First-principles data

SOGGA gives V₃InO₆ in R3 a formation energy per atom of -2.05 eV/atom.
MACE-MPA-0 (machine-learned potential) gives Sr₂PdPtH₈ in C2/m a formation energy per atom of -0.52 eV/atom.
r2SCAN+SOC predicts that LaScPt2Zn in I-4m2 has a formation energy per atom of -1.06 eV/atom.
r2SCAN gives Rb₂AuF in R3̄m a formation energy per atom of -1.51 eV/atom.
optB86b-vdW gives VRhGe in F-43m a formation energy per atom of -0.39 eV/atom.
LAK predicts that La4SnGe3 in Cm (remark: doubtful: it includes the strain energy of another functional's geometry) has a formation energy per atom of -0.83 eV/atom.
N12 gives Si₃CO₈ in P1 (remark: doubtful: it includes the strain energy of another functional's geometry) a formation energy per atom of -2.35 eV/atom.
PBEsol gives HfRuCoZn in F4̄3m a formation energy per atom of -0.29 eV/atom.